We ran HSE06 + spin-orbit coupling on the interface of Cd0.875Zn0.125Se with CdSe, coherently strained to (001)-oriented Zn0.25Cd0.75Se and found that its conduction band offset ΔE_c (positive if lower in Cd0.875Zn0.125Se) is -0.0754 eV, its valence band offset ΔE_v (positive if lower in CdSe) is -0.00759 eV, its theoretical band gap of Cd0.875Zn0.125Se is 1.44 eV and its theoretical band gap of CdSe is 1.35 eV. We ran r²SCAN+rVV10 on an orthorhombic YGe(001)/tetragonal BaTiO3(110) stack, fit 4 (remark: this method failed a lab check: work of separation) and found that its work of separation is 1.64 J m-2.